DFT results

According to DFT-PBEsol, Co$_3$Ir$_3$Ru in P6$_3$/m, #176 has a density of states within about 0.4 eV of the Fermi level of 1.323 states/eV per atom, a spin polarisation near the Fermi level of 5.16 % and a largest spin moment on one atom of 1.125 μB.
According to DFT-PBEsol, a neutral C interstitial in TiCo2NiSi2 in P21/m (24-atom cell, from the pure elements) has a formation energy of 0.86 eV.
According to DFT (r2SCAN), neutral N at an interstitial site (N$_{i}$) in Ni$_3$Pd$_3$Ge$_2$Si in P31m, #157 (27-atom supercell) has a largest shift of a host atom of 0.406 Å.
According to HSE12s, a neutral Ca vacancy in Ca2ZnSn in P4/mmm (32-atom cell) has a density of states within about 0.4 eV of the Fermi level of 0.309 states/eV per atom.
According to DFT (r2SCAN), a (001)-oriented surface of AuRh$_2$Mg$_8$ in C2/m, #12 (6.2 Å thick film) has a surface energy of 1.16 J/m2.
At the SevenNet-l3i5 (machine-learned potential) level, Ta4Al5 in I4/mmm shows an elastic constant C44 of 54.76 GPa, a Poisson's ratio (Hill average) of 0.389, a longitudinal speed of sound in a polycrystal of 4.587 km/s, a transverse speed of sound in a polycrystal of 1.958 km/s and an elastic Debye temperature of 258.4 K.
At the SevenNet-l3i5 (machine-learned potential) level, BaPdInGa in R3m (remark: without LO-TO splitting) shows a highest zone-center phonon frequency of 160 cm-1.
According to DFT-PBEsol, a (100)-oriented film of AlGa$_3$Ba (approximately 11 Å thick, with Mg on the outermost Al sites) (remark: doubtful) has a density of states within about 0.2 eV of the Fermi level of 0.466 states/eV per atom.